Simulation summary

| formula | space group | theory | remark | magnetic moment per atom [μB per atom] |
|---|---|---|---|---|
| hexagonal CaLiP | P6_3/mmc | r2SCAN+rVV10 | - | 0.0 |
| monoclinic ordered CsI1.5Br0.5 | C2/m | r2SCAN+rVV10 | - | 0.0 |
| rhombohedral B2BiS6Sc | R-3 | r2SCAN+rVV10 | - | 0.0 |
| MgInGaS4 | I-4 | r2SCAN+rVV10 | - | 0.0 |
| monoclinic niobium oxydiiodide | C2 | DFT-r2SCAN | - | 0.0 |
| rhombohedral Bi2Po2SnTe2 | R-3m | r2SCAN+rVV10 | - | 0.0 |
| orthorhombic IrLuSi | Pnma | DFT-r2SCAN | - | 0.0 |
| β-selenious anhydride | - | r2SCAN+rVV10 | - | 0.0 |
| hexagonal CaPPd | P-6m2 | DFT-PBEsol | - | 0.0 |
| SrCdZnO3 | Cmcm | DFT-r2SCAN | - | 0.0 |
| tetragonal Cu2PSe4 | I-42m | DFT-r2SCAN | - | 0.0 |
| orthorhombic P3Ru | Pnma | DFT-r2SCAN | - | 0.0 |
| orthorhombic BO4ScSn | Pnma | r2SCAN+rVV10 | - | 0.0 |
| TaIrSn | F-43m | r2SCAN+rVV10 | - | 0.0 |
| hexagonal thallium(I) orthoborate | P6_3/m | r2SCAN+rVV10 | - | 0.0 |
| orthorhombic AlB2Re3Si3 | Amm2 | DFT-r2SCAN | - | 0.0 |
| KTaSiO5 | Cm | PBE0 | - | 0.0 |
| Ni3Be2Si4 | I-4m2 | DFT-r2SCAN | - | 0.0 |
| Sc2HfSe4 | Cmmm | DFT-r2SCAN | - | 0.0 |
| orthorhombic lithium tetrabromozincate | Pmn2_1 | r2SCAN+rVV10 | - | 0.0 |
| cubic Laves phase Ir2Th | - | DFT-r2SCAN | - | 0.0 |
| ScTaSn | I4/mmm | DFT-r2SCAN | the magnetic order is undecided | 0.1 |
| Nb2CCl2 | P-3m1 | r2SCAN+rVV10 | - | 0.0 |
| monoclinic Ni4P4Ti3 | Pm | DFT-r2SCAN | - | 0.0 |
| cubic N4Nb3 | Pm-3m | DFT-r2SCAN | - | 0.0 |
| hexagonal Cu2SiSr | P6_3/mmc | DFT-r2SCAN | - | 0.0 |
| cubic H6IrLiSr | F-43m | DFT (LDA) | - | 0.0 |
| rhombohedral Cl6Cu2Zr | R-3 | r2SCAN+D4 | - | 0.0 |
| tetragonal Ge3Pt4Zn5 | P-42m | DFT-r2SCAN | - | 0.0 |
| rhombohedral SSc2Se2 | R-3m | r2SCAN+rVV10 | - | 0.0 |
| monoclinic Cl2CoSe2 | P2/m | HSE06+D3 | - | 0.1 |
| hexagonal Be4LaRh6 | P-6m2 | DFT-r2SCAN | - | 0.0 |